We ran r²SCAN on rhombohedral CdAlBiSe (#160) and found that its average volume per atom is 30.4 Å³ per atom.
We ran PBEsol on cubic ordered Al<sub>0.25</sub>In<sub>0.75</sub>Se (#221) and found that its average volume per atom is 23.5 Å³ per atom.
We ran PET-OMAD-S (machine-learned potential) on rhombohedral Mo<sub>2</sub>C (dimolybdenum carbide) (#166) and found that its average volume per atom is 12.1 Å³ per atom.
When Pd2AgSn (Fm-3m) is calculated with PBEsol, the average volume per atom is 16.3 Å³ per atom.